Simulation summary

| compound | space group | case | method | remark | result |
|---|---|---|---|---|---|
| T2-Al2MgC2 | P-3m1, no. 164 | neutral C-on-Al antisite defect (CAl), 30-site supercell | HSE06 | doubtful | net spin magnetic moment per cell 0.500 μB; largest local magnetic moment (spin contribution) 0.109 μB |
| NbFeCoSi | F-43m | - | PBEsol | - | single-crystal elastic constant C11 313.6 GPa; single-crystal elastic constant C12 200.0 GPa; single-crystal elastic constant C44 98.14 GPa; VRH Poisson's ratio 0.351; longitudinal sound velocity v_l (polycrystalline) 6.555 km s⁻¹; aggregate shear-wave velocity V_S 3.143 km s⁻¹ |